compound; space group; method; remark; formation energy [eV per atom]; experiment
Sc3Rh4Zn; R-3m, rhombohedral; PBEsol; -; -0.9; -
rocksalt zirconium monosulfide; -; MS0; -; -1.4; -
HfSb; P4/nmm, tetragonal; PET-OMat-S (machine-learned potential); -; -0.5; -
MgCd2Sn2S5; R-3m, rhombohedral; r2SCAN; -; -0.8; -
C10H18Br2N4Se2Sn; P-1, triclinic; HSE06+D3(BJ); doubtful: it includes the strain energy of another functional's geometry; -0.2; -
CrV2S4; P-1, triclinic; r2SCAN; doubtful: it includes the strain energy of another functional's geometry; -1.1; -
HfTaSnS6; P3m1, trigonal; r2SCAN+D3(BJ); -; -1.2; -
SrCu2GeSb2; P-3m1, trigonal; PET-MAD-S 1.6 (machine-learned potential); -; -0.2; -
Ba2CaTe3; P-3m1, trigonal; r2SCAN; -; -2.0; -
K2MgI4; Cmmm, orthorhombic; HSE06; -; -1.5; -
Ta3VAu2; P1, triclinic; vdW-DF3-opt1; doubtful: it includes the strain energy of another functional's geometry; -0.1; -
Ti4AuIn3; P4/mmm, tetragonal; r2SCAN+SOC; -; -0.3; -
NaCa2BiO5; Immm, orthorhombic; PBEsol; -; -1.9; -
LiMnC2O6; R-3, rhombohedral; WC; doubtful: it includes the strain energy of another functional's geometry; -1.6; -
Ba6MgHg; I4/mmm; vdW-DF-cx; doubtful: it includes the strain energy of another functional's geometry; -0.1; -
HfZrTi2Pd4Cu4Zn4; I-42m, tetragonal; PBEsol; -; -0.4; -
Mg4FeSTe4; I-4, tetragonal; AM05; doubtful: it includes the strain energy of another functional's geometry; -0.6; -
Nb2CrSi6; C222, orthorhombic; r2SCAN; -; -0.4; -
hexagonal copper(II) sulphide; -; MACE-MPA-0 (machine-learned potential); -; -0.2; formation enthalpy -53 kJ/mol (hexagonal)
Zr4TiNbN6; Amm2, orthorhombic; r2SCAN; -; -1.8; -
La2Ni2SnSiN2; P4mm, tetragonal; r2SCAN-L; -; -1.0; -
NbSnPt2S8; C2/m, monoclinic; r2SCAN+rVV10; -; -0.7; -
tetragonal yttrium disilicide; -; LDA; -; -0.6; -
C4H10N4S2; P21/c, monoclinic; OFR2; doubtful: it includes the strain energy of another functional's geometry; -0.1; -
Mg6SnSSe6; R3m, rhombohedral; PBEsol; -; -1.2; -
Ag4Sb; C2/m, monoclinic; optB86b-vdW; doubtful: it includes the strain energy of another functional's geometry; 0.0; -
HfCr4Zn3; P4/mmm, tetragonal; r2SCAN; not the ground state; 0.2; -
NbMo2Te6; P-6m2, hexagonal; rev-vdW-DF2; -; -0.3; -
BaMnSb2O8; C2/m, monoclinic; PBEsol; -; -1.7; -
SrZnSn; P-6m2; HSE06; -; -0.5; -
Mo2RhPt; Cmmm, orthorhombic; PBEsol; -; -0.3; -
Fe4Pt3Ni; Pmmm, orthorhombic; r2SCAN+rVV10; doubtful: it includes the strain energy of another functional's geometry; -0.3; -